First-principles data

compound & space group & case & theory & remark & result \\
\hline
Sr$_6$Sn$_2$O & P2$_1$/c & neutral Sr-on-Sn antisite, 36-site supercell, all Δμ = 0 relative to the elemental phases & PBEsol+D3 & doubtful: it includes the strain energy of another functional's geometry & defect formation energy 4.14 eV \\
ε-InSe & - & substitutional Fe impurity at the Se site (site 1 of 2), 6.25% Fe doping & r2SCAN+rVV10 & - & length of lattice vector a 4.018 angstrom; c-axis length 16.28 angstrom; average distance from the impurity site to the 3 nearest atoms 2.779 angstrom; ΔV/V (per-atom volumes) -3.344 % \\